oxygen-vacancy–fluorine complex near the amorphous SiO2/amorphous InGaZnO4 interface (model no. 2), z = 2.1 Å into amorphous InGaZnO4, with z = 0 at interface 2 / HSE06 hybrid DFT (remark: one site in one model; a lower structure may be missing; not checked against measurements) / binding energy (positive if bound) relative to interstitial F 7.0 Å into the amorphous InGaZnO4 (Fermi level at the VBM of amorphous InGaZnO4) -1.98 eV / binding energy (positive if bound) relative to interstitial F 7.0 Å into the amorphous InGaZnO4 (Fermi level at mid-gap of amorphous InGaZnO4) 1.10 eV / binding energy (positive if bound) relative to interstitial F 7.0 Å into the amorphous InGaZnO4 (Fermi level at the CBM of amorphous InGaZnO4) 1.10 eV
180° polarization domain wall on the (010) plane of orthorhombic Hf0.375Zr0.625O2 (space group No. 29, Pca2_1), tetragonal distortion pattern reversed across the wall, polar layers aligned, Pbca-like at the wall, single random configuration of 168 sites / r2SCAN+rVV10 / lattice constant a (of a single domain) 5.255 Å / lattice constant b (of a single domain) 5.045 Å / lattice constant c (of a single domain) 5.068 Å
Si-Si scission by HF(aq) (Si model cluster: Si(OH)3-SiH3), 6 additional explicit water molecules, 1 M etchant, associative mechanism / ωB97M-V/SMD//B3LYP-D4 (remark: this method missed its lab check) / Gibbs energy of the reactant complex relative to the separated reactants (25 °C) 16.9 kJ/mol / Gibbs energy of the first transition state relative to the separated reactants (Si-F forms, 25 °C) 54.3 kJ/mol / Gibbs energy of the intermediate relative to the separated reactants (adduct, 25 °C) 46.3 kJ/mol / Gibbs energy of the second transition state relative to the separated reactants (Si-Si breaks and H transfer, 25 °C) 71.1 kJ/mol / Gibbs energy of the product complex relative to the separated reactants (25 °C) -118.4 kJ/mol
dissociative electron capture by gaseous SrCl2 to give SrCl + Cl⁻ / PBE0-D3(BJ)//ωB97X-D3(BJ) (remark: not checked against measurements) / thermochemical threshold energy at 0 K 1.26 eV
w-aluminium nitride, Na-on-Al substitution, most stable configuration of each charge state / HSE06 hybrid DFT (remark: not checked against measurements) / lowest principal value of the elastic dipole (positive if it expands the crystal) (charge 0) 12.3 eV / middle principal value of the elastic dipole (positive if it expands the crystal) (charge 0) 13.2 eV / highest principal value of the elastic dipole (positive if it expands the crystal) (charge 0) 13.4 eV
InGaZnO4 (amorphous, low density, 4.75 g/cm³), Ga atom (bonded to 4 O; 3.61 Å from the defect) at interstitial H (charge -1; as H on metal; nearest metals Ga at 1.5 Å, Ga at 3.6 Å, Ga at 3.6 Å and Zn at 3.9 Å) / HSE06 on r2SCAN geometries (remark: such values missed their lab check; a learned potential made the glass; usually not the lowest form at this charge) / quadrupole coupling C_Q of ⁷¹Ga 10.2 MHz
Ni(iPr-amd)2 adsorbed on Al/Ni-terminated NiAl(110) precovered with 21.9 Ni per nm², 1.64 nm² cell, iPr-amd: N,N'-diisopropylacetamidinate / RPBE//rev-vdW-DF2 (remark: the same calculation in rev-vdW-DF2 missed its lab check on clean surfaces; may include the slab's own magnetism; it binds differently on the clean surface) / change in adsorption energy from the clean surface (positive if weaker) -1.47 eV
a free-standing (100) film of 6 cation layers cut from rock salt (Fm-3m) GaN, bare / one-shot HSE06 on r2SCAN+rVV10 orbitals and geometries (remark: not checked against measurements; the k-mesh can miss a band edge) / electron affinity (from the bulk band edge, mean of both faces) 3.55 eV
alpha-aluminum(III) oxide, Y–H complex (Y_Al–H_i), charge -1, C3 symmetry, local vibrational mode: the 2nd highest of 2, a bend or wag of H across its bonds to Al and Y, 2-fold degenerate / r2SCAN meta-GGA / share of the mode's kinetic energy (on the defect's H) 0.90
RuAl (Pm-3m), free-standing 1.12 nm thick (111) film, 13 atomic layers, both faces Al-terminated, with 6.5 N atoms/nm² adsorbed in an ordered layer on the top face, 300 K, current along [10-1] / RPBE on rescaled r2SCAN geometries (remark: not checked against measurements) / ballistic conductance per width (Fermi level shifted by -0.2 eV) 10.7 G₀/nm / ballistic conductance per width (Fermi level shifted by -0.1 eV) 9.29 G₀/nm / ballistic conductance per width (Fermi level shifted by +0.1 eV) 7.54 G₀/nm / ballistic conductance per width (Fermi level shifted by +0.2 eV) 6.06 G₀/nm
amorphous form of In2O3, In atom (with a share of the trapped electrons; neighbours O at 2.05, 2.20, 2.30 and 2.50 Å; nearest metal In at 2.90 Å; 3.86 Å from the defect) at interstitial H (charge -1; as a hydroxyl; nearest metals In at 2.7 Å, In at 2.9 Å, In at 2.9 Å, In at 3.0 Å and In at 3.2 Å) / HSE06 on r2SCAN geometries (remark: such values missed their lab check, which had only other elements; a learned potential made the glass; the structure isn't a minimum in HSE06; it may ionize in a larger cell; metals trap two of the electrons, and in HSE06 such forms are almost never as stable as charge +1; includes a lasting rearrangement of the glass) / quadrupole coupling C_Q of ¹¹⁵In -362 MHz / field-gradient asymmetry η 0.32
Cu (Fm-3m), free-standing 3.1 nm thick (111) film, 15 atomic layers, 300 K, current along [10-1] / RPBE on rescaled r2SCAN geometries (remark: not checked against measurements) / ballistic conductance per width (Fermi level shifted by -0.2 eV) 44.6 G₀/nm / ballistic conductance per width (Fermi level shifted by -0.1 eV) 45.1 G₀/nm / ballistic conductance per width (Fermi level shifted by +0.1 eV) 45.8 G₀/nm / ballistic conductance per width (Fermi level shifted by +0.2 eV) 46.0 G₀/nm
Sr2Nb5O9 (P4/mmm), r2SCAN-optimized geometry / HSE06 hybrid DFT / ballistic conductance per area (across the (001) plane) 0.0594 ×10¹⁵ S/m² / ballistic conductance per area (across the (100) plane) 0.301 ×10¹⁵ S/m² / ballistic conductance per area (across the (110) plane) 0.277 ×10¹⁵ S/m² / ballistic conductance per area (across the (101) plane) 0.284 ×10¹⁵ S/m² / ballistic conductance per area (across the (111) plane) 0.270 ×10¹⁵ S/m²
amorphous In-Ga-Zn oxide (In:Ga:Zn = 1:1:2), In atom (bonded to 6 O; 3.97 Å from the defect) at an O vacancy holding one H (charge +1; as H on metal; the missing O was bonded to 3 In and 1 Zn; nearest metals Zn at 1.9 Å, In at 2.2 Å, In at 2.3 Å, In at 2.7 Å and Zn at 3.6 Å) / LAK on r2SCAN geometries (remark: such values missed their lab check, which had only other elements; a learned potential made the glass; includes a lasting rearrangement of the glass) / quadrupole coupling C_Q of ¹¹⁵In -136 MHz
W(NtBu)2(NMe2)2 adsorbed on Si(100)-(2×1), with one Cl on each dimer atom, molecular adsorption, coverage 0.42 nm⁻² / r2SCAN+rVV10 (remark: the gap nearly closes, so it's sensitive to the cell and method) / shortest nonbonded distance from adsorbate H to surface Cl 2.88 Å
the reactant complex of the gas-phase reaction Si(CH3)3(N(CH3)2) + Si(OH)(CH3)(OSiH3)2 → Si(CH3)(OSiH3)2(OSi(CH3)3) + HN(CH3)2, singlet; second reactant: a molecular model of a silanol beside a methyl; surface modeled: a low-k organosilicate / ωB97X-D3(BJ) / Si-N distance (bond that the reaction breaks) 1.76 Å / Si-N Mayer bond order (bond that the reaction breaks) 0.92 / H-O distance (bond that the reaction breaks) 1.00 Å / H-O Mayer bond order (bond that the reaction breaks) 0.84 / Si-O distance (bond that the reaction forms) 3.79 Å / Si-O Mayer bond order (bond that the reaction forms) 0.00
Ir (iridium) (Fm-3m), tensile axis ∥ [210], all other σij = 0 / r2SCAN meta-GGA (remark: not checked against measurements; approximate; only a few wavevectors were tested) / true stress at the first instability (by a soft phonon) 31.6 GPa / engineering tensile strain at the first instability 8.4 %
CoH(PF3)(ads) → Co(PF3)(ads) + H(ads) on the Co(0001) surface / rev-vdW-DF2 (remark: this method puts whole depositions too far uphill; a ligand is bound by another atom than usual; a bond is so stretched that an adsorbate may be little more than its pieces) / reaction energy (each species adsorbed separately) -0.15 eV
amorphous phase of In-Ga-Zn-O with 2:1:1 cation stoichiometry, O atom (bonded to 1 In, 1 Ga and 2 Zn; 3.95 Å from the defect) at interstitial H (charge +1; as a hydroxyl; nearest metals Zn at 2.6 Å, In at 2.6 Å, In at 2.6 Å, Zn at 3.0 Å and Ga at 3.0 Å) / HSE06 on r2SCAN geometries (remark: such values missed their lab check; a learned potential made the glass) / quadrupole coupling C_Q of ¹⁷O -1.78 MHz
aqueous-phase scission of the germanium–silicon bond in Ge(SiH3)(OH)2-SiH3 (a molecular model for SiGe) by the HF2⁻ ion, with 4 extra water molecules treated explicitly, 1 mol L⁻¹ etchant, direct pathway involving no adduct / ωB97M-V/SMD//B3LYP-D4 (remark: this method missed its lab check; ωB97M-V's barriers for Ge and SiGe are far above those from measured etch rates) / gas-phase electronic part of the Gibbs energy barrier at 25 °C 3.9 kJ/mol / continuum solvation part of the Gibbs energy barrier at 25 °C 78.0 kJ/mol / zero-point part of the Gibbs energy barrier at 25 °C -4.1 kJ/mol / thermal enthalpy part of the Gibbs energy barrier at 25 °C -3.0 kJ/mol / entropic (-TΔS) part of the Gibbs energy barrier at 25 °C 58.7 kJ/mol
LaAg2In (Fm-3m), r2SCAN-optimized geometry / r2SCAN + SOC + Boltzmann transport with a constant mean free path (remark: not checked against measurements; the lattice has imaginary phonons at 295 K in one or more functionals) / transverse orbital magnetoresistance Δρ/ρ (averaged over three axes, with field times mean free path at 100 T nm) 1.7 % / transverse orbital magnetoresistance Δρ/ρ (averaged over three axes, with field times mean free path at 1000 T nm) 66 % / longitudinal orbital magnetoresistance Δρ/ρ (averaged over three axes, with field times mean free path at 100 T nm) 0.60 % / longitudinal orbital magnetoresistance Δρ/ρ (averaged over three axes, with field times mean free path at 1000 T nm) 14 %
fluorinated ZnO(10-10) in the wurtzite structure, 11.9×10¹⁴ F/cm², reaction Zn* + 2 F* + PEt3(g) → Zn vacancy + ZnF2(PEt3)(g) at a top Zn atom (originally bonded to 4 F and 1 O), surface unit cell of 1.34 nm² / HSE06-D3(BJ)//r2SCAN+rVV10 (remark: not checked against measurements; the surface is metastable, as it has a lower form) / overall reaction energy per atom removed 1.37 eV
BaCu6As2 (P4/mmm), r2SCAN-optimized geometry / LAK + Boltzmann transport with a constant relaxation time (remark: the same calculation in r2SCAN missed its lab check on Hall coefficients for a constant mean free path) / ordinary weak-field Hall coefficient at 295 K (negative if electron-like) (field along a) 5.02 ×10⁻¹⁰ m³/C / ordinary weak-field Hall coefficient at 295 K (negative if electron-like) (field along c) -5.00 ×10⁻¹⁰ m³/C / ordinary weak-field Hall coefficient at 295 K (negative if electron-like) (averaged over directions) 1.68 ×10⁻¹⁰ m³/C
an adatom of Ga on free-standing monolayer GaTe / dielectric-dependent range-separated hybrid r2SCAN (remark: depends on the cell's size; such values missed their lab check) / transition level above valence band (0/-1) 2.67 eV / transition level below conduction band (0/-1) 0.16 eV / transition level relative to the vacuum level (0/-1) -3.42 eV